First-principles data

Task: estimate the DFT-r2SCAN result for K4NaLi3S2Se2 (Fmm2).
Answer: mean distance from Na to its 4 nearest neighbours 2.738 Å

Task: estimate the DFT-r2SCAN result for K4Na3LiS2Se2 (No. 42).
Answer: mean distance from Na to its 4 nearest neighbours 2.818 Å